GeSbTe3 (#148) by r²SCAN+D3(BJ) => atomic volume 32.7 Å^3/atom